Computed values

r2SCAN+rVV10 run on Cs2SnCl4 (110) surface (space group I4/mmm, tetragonal) (remark: may be polar) finished: surface energy γ = 0.37 J/m2
HSE06 with spin-orbit coupling run on germanium selenide (space group Cmcm, orthorhombic) finished: E_g,dir − E_g (HSE06+SOC) = 0.01 eV, HSE06 energy gap without minus with spin-orbit interaction = 0.02 eV
r²SCAN run on La4Se4I (space group I4/m, tetragonal) finished: E_form = -2.13 eV per atom
r2SCAN+U run on CaTiO2 (space group P-6m2, hexagonal) finished: modulus of elasticity in shear = 101 GPa, Young's modulus = 235 GPa
r²SCAN run on Be6Si4CO12 (space group I-43m) finished: modulus of elasticity in shear = 127 GPa, Young's modulus = 314 GPa
GGA-PBEsol run on CdIn (space group I4_1md, tetragonal) finished: compression modulus = 45 GPa
r²SCAN run on Bi4As4O11S (space group P1, triclinic) finished: high-frequency relative permittivity = 5.37
DD-RSH-CAM with spin-orbit coupling run on Sn4O7 (space group P42/m) finished: theoretical lowest direct band-to-band transition energy minus band gap in DD-RSH-CAM = 0.72 eV